DFT results

[hybrid DFT (HSE06)] InSc15Fe7SrS32 in Cm (remark: the magnetic order is undecided): magnetization M = 0.07 Bohr magnetons per atom
[r2SCAN+rVV10] Dy2CF2 in P-3m1, face: (0 0 1): contribution of {0001} to the surface area of the equilibrium crystal shape (ECS) = 46 %
[r2SCAN+rVV10] AlCsTe2 in I-42d: bulk elastic modulus = 23 GPa
[DFT (r2SCAN)] GaAlO3 in Pna21, (011) surface: specific surface energy = 1.35 J/m²
[r2SCAN (on a learned potential's structures, which DFT didn't relax again where its forces were small, with any size correction from that potential's own relaxations)] Ga2RhCo in Fm-3m, ion: H, by: interstitial, directions: 1: lowest energy barrier for long-range migration of interstitial H = 0.36 eV
[DFT (r2SCAN)] Li5Zn2N3 in R-3m, elements: metals: ΔE for the lowest-energy site swap of two unlike atoms = 0.22 eV
[r2SCAN+rVV10] CrW2Mo2O15 in P-1: E_f = -2.09 eV/atom
[DFT (r2SCAN)] AlGa4Mn in I4/mcm: largest site-resolved magnetic moment = 2.76 μ_B, saturation magnetization = 0.00 T, unsigned degree of spin polarisation at EF = 0.00 %, energy change from FM to the most stable non-FM ordering = -39 meV per magnetic atom
[r2SCAN+U] Mg4Ti7O16B in P1: calculated energy gap = 1.18 eV
[G0W0@r2SCAN] PbRbCsS3 in P-1, start: r²SCAN: minimum direct G0W0 band gap (r2SCAN starting point) = 3.17 eV, offset of the smallest direct gap above the band gap in G0W0 starting from r2SCAN = 0.00 eV
[hybrid DFT (HSE06)] CdIn2SnN4 in Pmn21: calculated min. direct gap = 0.77 eV, calculated electronic band gap Eg with SOC included = 0.77 eV
[DFT (r2SCAN)] Mn7Ag8PoF48 in P1: mean atomic volume = 13.1 Å³/atom
[DFT (PBEsol)] Cs2Ir2Pt2GeSiAs2 in C2: magnetization M = 0.00 Bohr magnetons per atom
[RPBE] Zr14CsS12 in Cmmm, compare: mixture: volume V from the Hammer–Hansen–Nørskov functional (RPBE) = 21.55 Å³/atom, ΔEf (RPBE) = -1.328 eV/atom
[DFT (r2SCAN)] Hf4In2N3 in P-3m1: mean atomic volume = 15.3 Å³/atom
[hybrid DFT (HSE06)] ScCu2YTe2Se2 in P3m1: magnetization M = 0.00 Bohr magnetons per atom
[r2SCAN+U] TiMnO4 in P-42_1m: mean atomic volume = 9.9 Å³/atom
[r2SCAN+rVV10] arsenic triselenide in R3: calculated min. direct gap = 2.02 eV, calculated electronic band gap Eg with SOC included = 1.68 eV; vs observed: As2Se3 (phase not stated): smallest direct gap 2.0 eV (single crystal, 300 K, optical absorption), optical gap 1.78 eV (single crystal, 298 K, photon energy where absorption coefficient is 100 cm-1)
[DFT (r2SCAN)] CdMgAgTlSe4 in P-42c, neutral Ag monovacancy, Ag-rich chemical potentials: E_form = 1.21 eV
[DFT (r2SCAN)] HfNbC in P3m1 (remark: the magnetic order is undecided): magnetization M = 0.19 Bohr magnetons per atom
[the study of adsorption in HSE06+D4 (starting from r2SCAN+rVV10's structures)] (11-23)-oriented rhenium tribromide surface in R-3m: E_ads of CO (HSE06+D4) = -0.34 eV
[DFT (r2SCAN)] Ta3Au2C2 in R-3m: D_calc = 15.96 g/cm³, energy above the lowest-energy combination of other phases = 21 meV atom⁻¹, energy of cohesion = 7.01 eV/atom, Fermi-level density of states = 0.34 per eV per atom
[DFT (r2SCAN)] CsLaTa2O7 in Pmc21, (100) surface (remark: may be polar): specific surface energy = 1.36 J/m²
[DFT (r2SCAN)] YAlB2O6 in Ibam: magnetization M = 0.00 Bohr magnetons per atom
[DFT (r2SCAN)] NiPtSi2 in P21/m, (111) surface, no spin: specific surface energy = 1.45 J/m²
[DFT (r2SCAN)] PbTaZr2LuC3 in R-3m: magnetization M = 0.00 Bohr magnetons per atom
[r2SCAN+rVV10] SnPd3RhTe in Pmn2_1: modulus of rigidity = 14 GPa, E-modulus = 40 GPa
[DFT (r2SCAN)] ZrPdSn in F-43m: E_f = -0.86 eV/atom
[the study of adsorption in HSE06+D4 (starting from r2SCAN+rVV10's structures)] (001)-oriented ReCuAgCl6 surface in P2_1, slab: large: E_ads of CO (HSE06+D4) = -0.80 eV
[hybrid DFT (HSE06)] rhombohedral Bi2Te3 in R-3m: calculated energy gap = 0.91 eV; vs observed: band gap 0.15 eV (0 K)
[G0W0@r2SCAN] MoV2TiO10 in Pc: calculated difference between the direct and fundamental G0W0 band gaps without excitonic effects = 0.17 eV
[hybrid DFT (HSE06)] Li2KP in Pmmn: E_f = -0.62 eV/atom